crystal, symmetry, case, method, remark, result
Cs2CdS2, Ibam, -, DFT-r2SCAN, doubtful, hole eff. mass (directional harmonic avg.) 2.034 m_e
Pb6S5, C2/m, -, DFT-PBEsol, -, average volume per atom 26.7 Å³ per atom
CsAgTe, P-6m2, -, RPA@r2SCAN, -, enthalpy of formation -0.80 eV per atom
ZrV2CuN, P4/mmm, -, PET-OMAD-S (machine-learned potential), -, average volume per atom 13.1 Å³ per atom
MgZn2WP4, I-42m, -, DFT (LDA), -, average volume per atom 20.6 Å³ per atom
SrLa2Hg3, P4/mmm, -, DFT-HSE06, -, density of states within about 0.2 eV of the Fermi energy 0.772 states/eV per atom
Zr3S2Se2Te2, P3m1, -, r2SCAN+rVV10, -, density ρ 5.239 g/cm^3; nearest-neighbor distance averaged over all atoms 2.682 Å; a-axis lattice constant 3.809 Å; cell length c 18.94 Å; mean first-shell distance at the Zr site 2.684 Å
Bi2Ge2O7, C2/m, on the lattice of Bi2Si2O7, DFT-r2SCAN, -, calculated minimum direct band gap 2.425 eV
In2AlN3, P3m1, -0.5% [0001] uniaxial strain, GLLB-SC, -, calculated VBM–CBM gap 1.17 eV
CaCdZnO3, P2_1/m, -, DFT (LDA), doubtful: it includes the strain energy of another functional's geometry, enthalpy of formation -2.08 eV per atom
MgTiIrIn, F-43m, -, r2SCANh, -, calculated minimum direct band gap 1.771 eV
YAuOSe, Cmme, -, r2SCAN+SOC, -, CBM effective mass 0.77 m_e